Computed values

Crystal  Space group  System  Method  Remark  Result
Cr<sub>2</sub>RhN  R3m  (11-20) facet, 5.4 Å thick film  MACE-MPA-0 (machine-learned potential)  -  γ<sub>surf</sub> 2.34 J/m2
Mn2FePd3Ni6  Amm2  neutral Mn vacancy (next to 7 Ni and 5 Pd), 24-atom cell  PBEsol  -  density of electronic states g(E) within roughly 0.4 eV on either side of the Fermi level 1.062 states/eV per atom; spin polarization near E<sub>F</sub> -18.53 %; total spin moment per cell 25.42 μB; highest spin magnetic moment among all atomic sites 3.432 μB
Pt<sub>3</sub>Cu<sub>5</sub>  R-3m  cobalt at the platinum position (Co<sub>Pt</sub>), 1 out of 12  PBEsol  -  density of electronic states g(E) within roughly 0.4 eV on either side of the Fermi level 0.574 states/eV per atom; spin polarization near E<sub>F</sub> -14.13 %; highest spin magnetic moment among all atomic sites 1.614 μB
In<sub>3</sub>Al<sub>5</sub>PAs<sub>7</sub>  Cm  neutral interstitial phosphorus (P<sub>i</sub>), supercell size: 48 atoms  r²SCAN  -  largest displacement magnitude among host-lattice atoms 0.872 Å
kesterite CZTSe  I-4  iodine at the selenium position (I<sub>Se</sub>), 1 out of 20  MS0  doubtful  total spin moment per cell 0.250 μB; highest spin magnetic moment among all atomic sites 0.044 μB
CsKUBr<sub>6</sub>  F-43m  -  r²SCAN  doubtful  density of electronic states g(E) within roughly 0.4 eV on either side of the Fermi level 0.600 states/eV per atom; spin polarization near E<sub>F</sub> 100 %
NbIrCu<sub>4</sub>  F-43m  neutral iridium vacancy (V<sub>Ir</sub>), supercell size: 24 atoms  PBEsol  -  density of electronic states g(E) within roughly 0.4 eV on either side of the Fermi level 0.476 states/eV per atom
V7Ir  Im-3m  -  mBEEF  doubtful: the cell isn't fully relaxed  cell volume per atom 13.1 A^3/atom
V<sub>2</sub>AuS<sub>4</sub>  Imm2  -  r2SCAN-L  -  density of electronic states g(E) within roughly 0.2 eV on either side of the Fermi level 0.741 states/eV per atom
GdAgSi  P-62m  -  HSEsol  -  net magnetic moment μ 2.35 μB per atom
Pt<sub>7</sub>SbS<sub>8</sub>  P1  large pair separation  r²SCAN  -  shortest Sb–Sb distance 3.414 Å
HfZr<sub>2</sub>Ti<sub>5</sub>N<sub>8</sub>  R3m  carbon at the nitrogen position (C<sub>N</sub>) (site 3 of 8), 12.5% C doping  r²SCAN  -  density of electronic states g(E) within roughly 0.4 eV on either side of the Fermi level 0.367 states/eV per atom